DFT results

We ran PBEsol ΔSCF on r2SCAN+rVV10 geometries on a surface Mo atom (bonded to 10 Mo, and to Cl and Al of the adsorbate; level with the adsorbate-free surface's top heavy atom) beside intact adsorbed AlMe2Cl on adsorbate-free Mo(110) (coverage 0.89 per nm²) (remark: its lab check passed, but had no case like this; at best metastable, as a reacted form is lower) and found that its Fermi-referenced Mo 3d5/2 XPS binding energy calibrated to a single measured peak is 227.70 eV and its Mo 3d5/2 CLS relative to the substrate component is -0.20 eV.
We ran HSE06 on a Ga vacancy near the interface of Al2O3 on GaN(0001) (0.8 Å into the GaN from interface 1, the Ga face, (0001), of GaN against Al2O3, at a site bonded to 3 N + 1 O) (remark: one site in one model; the defect moves or rebonds away from this site) and found that its spin-only total magnetic moment of the supercell, charge state +4 is 1 μB, its nearest N–N spacing across the vacancy for q = +4 is 1.10 Å and its largest Hirshfeld-projected spin on any one atom, an N atom, charge state +4 is 0.74 μB.